At the LDA level, GaAlN2 [P3m1, no. 156] (ordered P3m1 structure with 17% unlike-atom pairs) (remark: doubtful: it includes the strain energy of another functional's geometry) shows an E_f of -1.2 eV per atom.
According to PET-OMat-S (machine-learned potential), InGaS3 [R3c, no. 161] has an E_f of -0.5 eV per atom.
According to LDA, Au5HBr4 [I4/mmm] (remark: doubtful: it includes the strain energy of another functional's geometry) has an E_f of -0.1 eV per atom.
According to revPBE, In2PN [P-4m2, no. 115] has an E_f of 0.1 eV per atom.